{"compound": "Cu3S4", "space_group": "P63/m", "system": "(12-30) surface", "method": "r²SCAN", "surface energy σ [J/m²]": 0.12}